DFT results

HSE06-D3(BJ)//r²SCAN+rVV10 with a CCSD(T) cluster correction predicts that the etch step (*O)3SiF + ClF3(g) → (*O)2SiF2 + *OClF2 (ClF3 breaking the Si-O back bond) on amorphous SiO2 with a surface OH density of 4.1 nm⁻² (at the Si that starts bonded to F at 1.59, O at 1.60, O at 1.61 and O at 1.63 Å, whose 1.63 Å bond breaks, 1.45 nm² cell) (remark: r2SCAN+rVV10 missed its lab check on barriers; a lower path may exist; one patch of a glass that a learned potential made; one site of one small amorphous model; the reference surface relaxed to a lower form; the surface is metastable, as it has a lower form) has an activation energy E_a with respect to the adsorbed reactant state of 1.02 eV, a ΔE_TS vs. isolated reactants of 0.44 eV, a reverse activation barrier of 1.68 eV and an effective barrier (largest energy rise from an earlier to a later state along the pathway) of 1.02 eV. ωB97M-V//r²SCAN+rVV10 predicts that the etch step (*Si)SiH2(OH) → *Si(OH) + SiH2(g) (SiH2 leaving) on Si(111), with one H on each top Si atom (1.15 nm² cell) (remark: r2SCAN+rVV10 missed its lab check on barriers; the products lie above the transition state; the saddle covers only part of the step) has an activation energy of 1.90 eV.